We ran rev-vdW-DF2 on HfZr2SnS8 in Cm (remark: doubtful: it includes the strain energy of another functional's geometry) and found that its formation energy per atom is -1.4 eV per atom.
We ran PBE on MoTaW2 in No. 35 and found that its D(E) averaged from about 0.2 eV below to about 0.2 eV above EF is 0.400 states/eV per atom and its mean Fermi speed is 7.123 10⁵ m/s.